- cubic W (wolfram) in Pm-3n, substitutional Os dopant, energetically preferred site among the inequivalent ones: RPBE on r²SCAN geometries (remark: not checked against measurements) E_sol(Os) vs. bulk Os -0.19 eV
- amorphous InGaO_x (In/Ga = 3/1), In atom (bonded to 5 O; 3.42 Å from the defect) at interstitial H (charge +1; as a hydroxyl; nearest metals In at 2.7 Å, In at 2.7 Å, In at 2.8 Å, In at 2.9 Å and In at 3.0 Å): DFT-r2SCAN (remark: such values missed their lab check, which had only other elements; a learned potential made the glass; includes a lasting rearrangement of the glass; the sign means little, as η is near 1) ¹¹⁵In quadrupolar coupling constant C_Q 143 MHz, quadrupole asymmetry parameter η 0.98
- wurtzite AlN in P63mc, Si on Al's site next to Ti on Al's site, charge -1, spin 3/2, about C1 symmetry, nucleus: Al with 4 N at 1.85 to 1.91 Å, 5.24 Å from the atom with the most spin: DD-PBE0 on HSE06 geometries (remark: the isotropic part lacks core polarization) a_iso(²⁷Al) 18.2 MHz, ²⁷Al anisotropic hyperfine constant b (A∥ = a + 2b) 0.82 MHz
- the reaction SiHCl3* → SiHCl2* + Cl* on Ni/Si-terminated NiSi(111) precovered with 1.9 dmap per nm², 1.54 nm² cell, dmap: 1-dimethylamino-2-propoxide: harmonic transition-state theory on RPBE//rev-vdW-DF2 (remark: the layer has a lower arrangement that the search missed; any barrier to entering the layer is left out; the saddle is mainly another motion than the bond's breaking) log10 of the probability of reaction per impinging gas molecule at 300 °C, provided the layer does not block it -16.6